Calculated properties

Compound	Space group	Theory	Mean density of states in a window of roughly ±0.2 eV centred on E$_{F}$ [states/eV per atom]	Drude plasma energy ħω_p averaged over directions [eV]	Intraband plasma frequency ω$_{p}$ (E ∥ ab) [eV]	c-axis Drude plasma frequency [eV]	Orientation-averaged ρλ product [10⁻¹⁶ Ω m²]	(ρλ)_ab [10⁻¹⁶ Ω m²]
Au3 Ca1 Sc2	#123	r2SCAN meta-GGA	0.646	5.014	5.732	3.119	12.17	9.953